Compound; Symmetry; Functional; Result
orthorhombic Na3Ba7Pd2; Cmmm, orthorhombic; r2SCAN meta-GGA; "Im ε_inter at ħω = 3 eV 3.7; Im ε_inter at ħω = 5 eV 1.4"
hexagonal Nb6NiGa2; P-62m, hexagonal; r2SCAN meta-GGA; "Im ε_inter at ħω = 0.5 eV 57; Im ε_inter at ħω = 0.75 eV 54; Im ε_inter at ħω = 1 eV 46; Im ε_inter at ħω = 1.25 eV 43; Im ε_inter at ħω = 1.5 eV 36; Im ε_inter at ħω = 2 eV 29"
orthorhombic ZrRhAl; Pnma, orthorhombic; r2SCAN meta-GGA; "Im ε_inter at ħω = 0.5 eV 42; Im ε_inter at ħω = 0.75 eV 45; Im ε_inter at ħω = 1 eV 45; Im ε_inter at ħω = 1.25 eV 33; Im ε_inter at ħω = 1.5 eV 27; Im ε_inter at ħω = 2 eV 22"
Fe3Rh4; I4/mmm; r2SCAN meta-GGA; "Im ε_inter at ħω = 3 eV 20; Im ε_inter at ħω = 5 eV 6.7"
tetragonal PdPt7Bi2Sb2; I4/mmm, tetragonal; r2SCAN meta-GGA; "Im ε_inter at ħω = 0.5 eV 97; Im ε_inter at ħω = 0.75 eV 50; Im ε_inter at ħω = 1 eV 39; Im ε_inter at ħω = 1.25 eV 40; Im ε_inter at ħω = 1.5 eV 32; Im ε_inter at ħω = 2 eV 18"
Sc8C3OSe4; R-3m; r2SCAN meta-GGA; "Im ε_inter at ħω = 3 eV 7.5; Im ε_inter at ħω = 5 eV 9.8"
tetragonal Sr2Au4ZnIn3; P-4m2, tetragonal; r2SCAN meta-GGA; "Im ε_inter at ħω = 0.5 eV 66; Im ε_inter at ħω = 0.75 eV 34; Im ε_inter at ħω = 1 eV 32; Im ε_inter at ħω = 1.25 eV 30; Im ε_inter at ħω = 1.5 eV 27; Im ε_inter at ħω = 2 eV 16"
tetragonal Pd2PtAgB; P4/mmm, tetragonal; r2SCAN meta-GGA; "Im ε_inter at ħω = 3 eV 8.1; Im ε_inter at ħω = 5 eV 4.1"
orthorhombic KMg3In2; Immm, orthorhombic; r2SCAN meta-GGA; "Im ε_inter at ħω = 3 eV 12; Im ε_inter at ħω = 5 eV 1.7"
Cu2GeSeS2; Imm2; r2SCAN meta-GGA; "Im ε_inter at ħω = 3 eV 4.8; Im ε_inter at ħω = 5 eV 7.1"
hexagonal Mg2Ni3Si; P63/mmc, hexagonal; r2SCAN meta-GGA; "Im ε_inter at ħω = 3 eV 10; Im ε_inter at ħω = 5 eV 7.2"
tetragonal Sr2Au3Ga4Si; P-4m2, tetragonal; r2SCAN meta-GGA; "Im ε_inter at ħω = 0.5 eV 61; Im ε_inter at ħω = 0.75 eV 62; Im ε_inter at ħω = 1 eV 39; Im ε_inter at ħω = 1.25 eV 31; Im ε_inter at ħω = 1.5 eV 23; Im ε_inter at ħω = 2 eV 14"
cubic ScHfNiRu; F-43m, cubic; r2SCAN meta-GGA; "Im ε_inter at ħω = 0.5 eV 38; Im ε_inter at ħω = 0.75 eV 43; Im ε_inter at ħω = 1 eV 32; Im ε_inter at ħω = 1.25 eV 20; Im ε_inter at ħω = 1.5 eV 15; Im ε_inter at ħω = 2 eV 13"
tetragonal La5PtAg4; P4/mmm, tetragonal; r2SCAN meta-GGA; "Im ε_inter at ħω = 0.5 eV 57; Im ε_inter at ħω = 0.75 eV 27; Im ε_inter at ħω = 1 eV 20; Im ε_inter at ħω = 1.25 eV 15; Im ε_inter at ħω = 1.5 eV 14; Im ε_inter at ħω = 2 eV 12"
orthorhombic Pd8Al2Ge; Immm, orthorhombic; r2SCAN meta-GGA; "Im ε_inter at ħω = 3 eV 10; Im ε_inter at ħω = 5 eV 5.4"
NiPtGe2; Pmn21; r2SCAN meta-GGA; "Im ε_inter at ħω = 3 eV 16; Im ε_inter at ħω = 5 eV 11"